| compound | symmetry | system | theory | remark | result |
|---|---|---|---|---|---|
| ordered Ge0.125Si0.875 | R3 | Sb at the Ge position (Sb_{Ge}), 1 in 4 | WC | doubtful: it includes the strain energy of another functional's geometry | substitution energy 0.56 eV |
| ordered Ta0.25Nb0.75N | Imm2 | - | DFT-r2SCAN | - | density of states within about 0.2 eV of the Fermi level 0.066 states/eV per atom |
| HfWO4 | Cmmm | (010) surface, 6.9 Å film | DFT-r2SCAN | - | work function 3.22 eV |
| Cu3N | Pm-3m | neutral missing Cu atom (v_{Cu}), 32-atom cell | DFT-r2SCAN | - | mean outward shift of the defect site's first shell of neighbours 0.019 Å; largest shift of a host atom 0.066 Å |